DFT (r2SCAN) predicts that tetragonal Sc₂P (#129) has a resistivity times mean free path, ρλ (along c) of 83.02 10⁻¹⁶ Ω m².
DFT (r2SCAN) predicts that tetragonal WNbMoAl (#99) has a resistivity times mean free path, ρλ (along c) of 12.01 10⁻¹⁶ Ω m².
DFT (r2SCAN) predicts that tetragonal LaCaSi₄ (#119) (lattice parameters set to SrCaSi₄ values) has a resistivity times mean free path, ρλ (along c) of 27.65 10⁻¹⁶ Ω m².
DFT (r2SCAN) predicts that rhombohedral Hf₂TaN₂ (#166) has a resistivity times mean free path, ρλ (along c) of 7.609 10⁻¹⁶ Ω m².